Calculated properties

crystal & space group & system & method & remark & result \\
\hline
TiCo2Ag & P4/mmm & - & DFT (PBE) & - & total magnetic moment per atom 0.2 Bohr magnetons per atom \\
Li$_{4}$AuCuSb$_{2}$ & R3m, #160 & - & DFT (PBEsol) & - & volume per atom 16 Å^3/atom \\
YGaAl2N4 & P-42m & on the lattice of InGaAl2N4 & DFT (PBEsol) & without LO-TO splitting & top zone-centre optical mode 724 cm⁻¹ \\
indium(III) iodide & - & 2D slab & DFT (PBEsol) & - & ionisation energy 6.1 eV \\